[r2SCAN] interstitial H defect in the near-interface region of a SiO₂/4H-SiC(11̄00) stack, 5.6 Å into the amorphous SiO2 from interface 2, bonded to 1 O at charge +1, bonded to 1 Si at charge -1 (remark: one site in one model; a metastable level in HSE06; the H stays a proton, with its electrons on the stack's own atoms; the same calculation in HSE06 missed its lab check): trap energy E_T − E_V for the +1/0 transition, with E_V of 4H-SiC = 2.24 eV, trap energy E_T − E_V for the 0/-1 transition, with E_V of 4H-SiC = 1.16 eV